Calculated properties

r2SCAN+rVV10 predicts that amorphous Zn24.2Ga20.6O55.2 (remark: a learned potential made the glass) has a harmonic heat capacity (100 K) of 0.226 J/(g K), a harmonic heat capacity (150 K) of 0.323 J/(g K), a harmonic heat capacity (200 K) of 0.397 J/(g K), a harmonic heat capacity (250 K) of 0.453 J/(g K), a harmonic heat capacity (300 K) of 0.493 J/(g K) and a harmonic heat capacity (400 K) of 0.545 J/(g K).
r2SCAN+rVV10 predicts that amorphous Ge19Sn5Se76 (remark: a learned potential made the glass) has a harmonic heat capacity (500 K) of 0.306 J/(g K) and a harmonic heat capacity (600 K) of 0.308 J/(g K).
DFT (r2SCAN) gives amorphous Ni50W24Ir14B12 (remark: a learned potential made the glass) a harmonic heat capacity (500 K) of 0.235 J/(g K) and a harmonic heat capacity (600 K) of 0.238 J/(g K).
r2SCAN+rVV10 gives amorphous InGeSe (atomic ratio In:Ge:Se = 18:28:54) (remark: a learned potential made the glass) a harmonic heat capacity (500 K) of 0.294 J/(g K) and a harmonic heat capacity (600 K) of 0.295 J/(g K).
r2SCAN+rVV10 predicts that amorphous GaGeTeSe (atomic ratio Ga:Ge:Te:Se = 17:14:12:57) (remark: a learned potential made the glass) has a harmonic heat capacity (500 K) of 0.297 J/(g K) and a harmonic heat capacity (600 K) of 0.299 J/(g K).
r2SCAN+rVV10 predicts that amorphous As31Se58Te11 (remark: a learned potential made the glass) has a harmonic heat capacity (100 K) of 0.217 J/(g K), a harmonic heat capacity (150 K) of 0.254 J/(g K), a harmonic heat capacity (200 K) of 0.272 J/(g K), a harmonic heat capacity (250 K) of 0.281 J/(g K), a harmonic heat capacity (300 K) of 0.287 J/(g K) and a harmonic heat capacity (400 K) of 0.293 J/(g K).
r2SCAN+rVV10 predicts that amorphous Ti4.3Te29O66.7 (remark: a learned potential made the glass) has a harmonic heat capacity (100 K) of 0.188 J/(g K), a harmonic heat capacity (150 K) of 0.263 J/(g K), a harmonic heat capacity (200 K) of 0.319 J/(g K), a harmonic heat capacity (250 K) of 0.361 J/(g K), a harmonic heat capacity (300 K) of 0.391 J/(g K) and a harmonic heat capacity (400 K) of 0.430 J/(g K).
r2SCAN+rVV10 gives amorphous Zr28Hf3.4Al2.4O66.3 (remark: a learned potential made the glass) a harmonic heat capacity (100 K) of 0.166 J/(g K), a harmonic heat capacity (150 K) of 0.264 J/(g K), a harmonic heat capacity (200 K) of 0.341 J/(g K), a harmonic heat capacity (250 K) of 0.397 J/(g K), a harmonic heat capacity (300 K) of 0.438 J/(g K) and a harmonic heat capacity (400 K) of 0.490 J/(g K).
r2SCAN+rVV10 gives amorphous Hf54Si39Al7 oxynitride with 50% N (remark: a learned potential made the glass) a harmonic heat capacity (100 K) of 0.124 J/(g K), a harmonic heat capacity (150 K) of 0.188 J/(g K), a harmonic heat capacity (200 K) of 0.243 J/(g K), a harmonic heat capacity (250 K) of 0.288 J/(g K), a harmonic heat capacity (300 K) of 0.324 J/(g K) and a harmonic heat capacity (400 K) of 0.373 J/(g K).
r2SCAN+rVV10 gives amorphous Sn26.1Zn6Ge3.2O64.7 (remark: a learned potential made the glass) a harmonic heat capacity (500 K) of 0.466 J/(g K) and a harmonic heat capacity (600 K) of 0.482 J/(g K).
r2SCAN+rVV10 gives amorphous SiC:H (38 at.% Si, 38 at.% C and 24 at.% H, 2.109 g/cc) (remark: a learned potential made the glass) a harmonic heat capacity (100 K) of 0.185 J/(g K), a harmonic heat capacity (150 K) of 0.365 J/(g K), a harmonic heat capacity (200 K) of 0.542 J/(g K), a harmonic heat capacity (250 K) of 0.702 J/(g K), a harmonic heat capacity (300 K) of 0.837 J/(g K) and a harmonic heat capacity (400 K) of 1.04 J/(g K).
r2SCAN+rVV10 gives amorphous Sn22.8Ga9.8Zn3.6O63.8 (remark: a learned potential made the glass) a harmonic heat capacity (500 K) of 0.478 J/(g K) and a harmonic heat capacity (600 K) of 0.495 J/(g K).
r2SCAN+rVV10 gives amorphous Ta16.9Nb8.2Hf4.1O70.8 (remark: a learned potential made the glass) a harmonic heat capacity (500 K) of 0.386 J/(g K) and a harmonic heat capacity (600 K) of 0.400 J/(g K).
r2SCAN+rVV10 gives amorphous GeSbSe (atomic ratio Ge:Sb:Se = 14:20:66) (remark: a learned potential made the glass) a harmonic heat capacity (500 K) of 0.283 J/(g K) and a harmonic heat capacity (600 K) of 0.284 J/(g K).
r2SCAN+rVV10 gives amorphous GaSe (atomic ratio Ga:Se = 13:87) (remark: a learned potential made the glass) a harmonic heat capacity (500 K) of 0.315 J/(g K) and a harmonic heat capacity (600 K) of 0.317 J/(g K).
DFT (r2SCAN) predicts that FeCoB glass (atomic ratio Fe:Co:B = 82:6:12) (remark: a learned potential made the glass) has a harmonic heat capacity (500 K) of 0.470 J/(g K) and a harmonic heat capacity (600 K) of 0.477 J/(g K).
r2SCAN+rVV10 predicts that amorphous GeSbTe (atomic ratio Ge:Sb:Te = 8:36:56) (remark: a learned potential made the glass) has a harmonic heat capacity (500 K) of 0.204 J/(g K) and a harmonic heat capacity (600 K) of 0.205 J/(g K).
r2SCAN+rVV10 gives amorphous Al–Si–O–N (20.1 at.% Al, 20.1 at.% Si, 38.9 at.% O and 20.9 at.% N) (remark: a learned potential made the glass) a harmonic heat capacity (500 K) of 0.986 J/(g K) and a harmonic heat capacity (600 K) of 1.05 J/(g K).
DFT (r2SCAN) gives FeTaNbP glass (atomic ratio Fe:Ta:Nb:P = 63:14:8:15) (remark: a learned potential made the glass) a harmonic heat capacity (100 K) of 0.188 J/(g K), a harmonic heat capacity (150 K) of 0.250 J/(g K), a harmonic heat capacity (200 K) of 0.282 J/(g K), a harmonic heat capacity (250 K) of 0.301 J/(g K), a harmonic heat capacity (300 K) of 0.312 J/(g K) and a harmonic heat capacity (400 K) of 0.324 J/(g K).
r2SCAN+rVV10 predicts that amorphous Ta16.9Bi11.3Ge4.2O67.6 (remark: a learned potential made the glass) has a harmonic heat capacity (500 K) of 0.327 J/(g K) and a harmonic heat capacity (600 K) of 0.338 J/(g K).
DFT (r2SCAN) predicts that amorphous ZrPdN (atomic ratio Zr:Pd:N = 66:21:13) (remark: a learned potential made the glass) has a harmonic heat capacity (100 K) of 0.187 J/(g K), a harmonic heat capacity (150 K) of 0.229 J/(g K), a harmonic heat capacity (200 K) of 0.251 J/(g K), a harmonic heat capacity (250 K) of 0.264 J/(g K), a harmonic heat capacity (300 K) of 0.273 J/(g K) and a harmonic heat capacity (400 K) of 0.282 J/(g K).
r2SCAN+rVV10 gives amorphous Al23.7P9.5Na5O61.8 (remark: a learned potential made the glass) a harmonic heat capacity (500 K) of 0.996 J/(g K) and a harmonic heat capacity (600 K) of 1.05 J/(g K).
r2SCAN+rVV10 predicts that amorphous In37.6Si2O60.4 (remark: a learned potential made the glass) has a harmonic heat capacity (500 K) of 0.423 J/(g K) and a harmonic heat capacity (600 K) of 0.436 J/(g K).
DFT (r2SCAN) predicts that amorphous W53Y47 (remark: a learned potential made the glass; the alloy has partly unmixed) has a harmonic heat capacity (500 K) of 0.177 J/(g K) and a harmonic heat capacity (600 K) of 0.178 J/(g K).